Calculated properties

formula; space group; theory; result
Ni₆Rh₅Cu; Cmmm, #65; r²SCAN; "electric field gradient Vzz at Cu 1.01 ×10²¹ V/m²; ηQ(Cu) 0.97; Cu quadrupolar coupling magnitude 5.39 MHz; highest-frequency Cu NQR line 3.09 MHz"
EuH₂SiO₄; I-42d, #122; r²SCAN; mean atomic volume 10.6 Å3/atom